DFT results

crystal	case	theory	remark	result
gallium zinc oxide (amorphous, 5 Ga per 1 Zn)	Ga atom (bonded to 4 O and 1 H; to 4 O without the defect; 1.76 Å from the defect) at interstitial H (charge -1; as H on metal; nearest metals Zn at 1.6 Å, Ga at 1.8 Å, Ga at 2.7 Å, Ga at 2.8 Å and Ga at 2.8 Å)	LAK on r2SCAN geometries	such values missed their lab check; a learned potential made the glass; usually not the lowest form at this charge	⁷¹Ga quadrupolar coupling constant C_Q 15.3 MHz
amorphous phase of In-Ga-Zn-O with 3:2:1 cation stoichiometry	Ga atom (bonded to 4 O; 3.65 Å from the defect) at interstitial H (charge -1; as a hydroxyl; nearest metals Ga at 2.5 Å, In at 2.7 Å, In at 2.9 Å, In at 2.9 Å and In at 3.0 Å)	HSE06 on r2SCAN geometries	such values missed their lab check; a learned potential made the glass; it may ionize in a larger cell; metals trap two of the electrons, and in HSE06 such forms are almost never as stable as charge +1; includes a lasting rearrangement of the glass	⁷¹Ga quadrupolar coupling constant C_Q -14.3 MHz
amorphous phase of In-Ga-Zn-O with 1:4:1 cation stoichiometry	Ga atom (bonded to 4 O; 3.98 Å from the defect) at an O vacancy holding one H (charge +1; as H on metal; the missing O was bonded to 1 In and 2 Ga; nearest metals Ga at 1.8 Å, Ga at 1.9 Å, In at 2.4 Å, Ga at 3.2 Å and Ga at 3.5 Å)	r²SCAN	such values missed their lab check; a learned potential made the glass	⁷¹Ga quadrupolar coupling constant C_Q -20.3 MHz; electric field gradient asymmetry parameter 0.56
gallium zinc oxide (amorphous, 2 Ga per 1 Zn)	Ga atom (bonded to 4 O; 3.24 Å from the defect) at an O vacancy holding one H (charge +1; as H on metal; the missing O was bonded to 2 Ga and 1 Zn; nearest metals Zn at 1.9 Å, Ga at 2.0 Å, Ga at 2.5 Å, Ga at 3.1 Å and Ga at 3.2 Å)	HSE06 on r2SCAN geometries	such values missed their lab check; a learned potential made the glass	⁷¹Ga quadrupolar coupling constant C_Q 15.3 MHz